First-principles data

## GaLa2MnO6 (#14)
r2SCAN+U+rVV10 results
heat of formation: -3.05 eV/atom

## PtS2Tl2 (#62)
r2SCAN+rVV10 results
heat of formation: -0.43 eV/atom

## BaLu2O4 (#227)
r2SCAN+rVV10 results
heat of formation: -3.58 eV/atom

## B6Fe2U (#71)
r²SCAN results
heat of formation: -0.45 eV/atom